Simulation summary

Compound; Symmetry; Method; Result; lab value
NiFe2O4; P4122; r²SCAN+U; "hole mass (in the ab plane) 1.6 m_e; hole mass (along c) 2.1 m_e"; -
IF7; Aea2; r²SCAN with spin–orbit coupling; "valence spin splitting 1 meV; conduction spin splitting 0.00 meV"; -
lanthanum manganese palladium antimonide La2MnPd3Sb4; P-4m2, No. 115; r²SCAN; "plasma frequency 2.91 eV; rms Fermi velocity 5.03 ×10⁵ m/s; resistivity times mean free path 34.5 ×10⁻¹⁶ Ω m²; lowest plasma frequency 0.82 eV; highest plasma frequency 3.52 eV; resistivity times mean free path along best axis 23.9 ×10⁻¹⁶ Ω m²"; -
SrAgGa3; I4mm; r²SCAN; energy of formation -0.41 eV per atom; -
gallium oxide; R3m, No. 160; r²SCAN with spin–orbit coupling; "valence spin splitting 0.00 meV; conduction spin splitting 0.00 meV"; -
silver gold fluoride Ag5AuF8; I-4, No. 82; HSE; "calculated least direct gap 1.69 eV; calculated band gap with spin-orbit coupling 1.74 eV; calculated least direct gap with spin-orbit coupling 1.74 eV"; -
cesium thallium silver bromide CsTl2AgBr4; Cmcm, No. 63; r²SCAN+rVV10; calculated least direct gap with spin-orbit coupling 2.61 eV; -
scandium rhodium indium germanide Sc2Rh5InGe2; P4/mbm, No. 127; r²SCAN; "permittivity at 633 nm (ε1) 3.2; permittivity at 633 nm (ε2) 20"; -
rock-salt cesium fluoride; -; r²SCAN; energy of formation -2.86 eV per atom; formation enthalpy = -127 kcal/mol (rock salt)
Hf3CS3; P21/m; r²SCAN; "mean Bader charge (Hf) 1.99 e; mean Bader charge (C) -2.29 e; mean Bader charge (S) -1.22 e"; -
Y-Co-Ru compound Y2Co3Ru; R-3m, No. 166; r²SCAN; "permittivity at 633 nm (ε1) 0.14; permittivity at 633 nm (ε2) 24"; -
C11H11NOS2; P-1, No. 2; r²SCAN+rVV10; volume 10.0 Å³ per atom; -
C14H9O10S2Yb; P-1, No. 2; r²SCAN+rVV10; energy of formation -0.71 eV per atom; -
vanadium sulfide V3S5; P-1, No. 2; r²SCAN; "resistivity times mean free path along worst axis 152 ×10⁻¹⁶ Ω m²; spin polarisation of current 100 %"; -
Cr2Te4O11; P21/c, No. 14; r²SCAN+U; "gap slope with pressure -35.5 meV/GPa; calculated gap slope with log volume 2.04 eV; calculated least direct gap slope with log volume 2.07 eV; log moment slope with log volume 0.08; hydrostatic bulk modulus 57.3 GPa"; -
Ta-Nb-Rh compound Ta5Nb5Rh2; C2/m, No. 12; r²SCAN; states at the Fermi level 0.61 per eV per atom; -